With PET-OMAD-S (machine-learned potential), we obtain for CaMg$_2$Y$_3$ in P4/mmm an elastic constant C44 of 30.23 GPa, a Poisson's ratio (Hill average) of 0.261, a longitudinal speed of sound in a polycrystal of 4.128 km/s, a transverse speed of sound in a polycrystal of 2.348 km/s and an elastic Debye temperature of 251.5 K.
With PET-OMat-S+D3(BJ) (machine-learned potential), we obtain for HfSn4S2Se8 in P3m1 an elastic constant C44 of 9.30 GPa and a Poisson's ratio (Hill average) of 0.260.
With SevenNet-l3i5 (machine-learned potential), we obtain for ZrNb$_4$TaGe$_4$ in P4/m an elastic constant C44 of 78.06 GPa, a highest zone-centre vibration of the computed cell of 258.4 cm⁻¹, an energy of mixing from Zr5TaGe4 and Nb5TaGe4 in the P4/m structure of 17.58 meV/atom, a Poisson's ratio (Hill average) of 0.313, a longitudinal speed of sound in a polycrystal of 5.242 km/s and a transverse speed of sound in a polycrystal of 2.736 km/s.
With PET-OMAD-S (machine-learned potential), we obtain for Ca3RhGa3Ge2 in P-62m an elastic constant C44 of 60.64 GPa, a Poisson's ratio (Hill average) of 0.229, a longitudinal speed of sound in a polycrystal of 4.853 km/s, a transverse speed of sound in a polycrystal of 2.876 km/s and an elastic Debye temperature of 352.2 K.